HfRuCuSi2 (No. 119), ε_biax = +2.25% in the (001) plane by GGA-PBEsol → min. optical phonon freq. at Γ (imag. as negative) 109.7 cm⁻¹